Computed values

1. Ba₂BiFeS₅ in Pnma, #62: r2SCAN+D4 longitudinal wave velocity vl 3.57 km s⁻¹, transverse acoustic velocity 2.05 km s⁻¹, Debye temp. 224 K